Calculated properties

With DFT-HSE06, we obtain for a Mn interstitial in diamond cubic Si (charge +1, spin 2, about C3v symmetry, nucleus: Si with 4 Si at 2.35 to 2.43 Å and 1 Mn at 2.40 Å, 2.4 Å from the atom with the most spin) (remark: the isotropic part lacks core polarization) a principal ²⁹Si hyperfine value (smallest in size) of 13.7 MHz, a principal ²⁹Si hyperfine value (middle in size) of 13.7 MHz and a principal ²⁹Si hyperfine value (largest in size) of 17.8 MHz.